Calculated properties

monoclinic zirconia (space group P2$_{1}$/c), vacancy–Ca defect pair (Vac$_{O}$–Ca$_{Zr}$), charge +1, spin 1/2, on the O site with 3 Zr at a mean 2.09 Å, about C1 symmetry, nucleus: Zr with 7 O at 2.03 to 2.27 Å, 2.15 Å from the atom with the most spin by r²SCAN on HSE06 geometries (remark: this charge is never the stable one; the isotropic part lacks core polarization; in a test radical the isotropic part was over 25% off the all-electron value) -> axial ⁹¹Zr hyperfine coupling b (A∥ = a + 2b) 0.29 MHz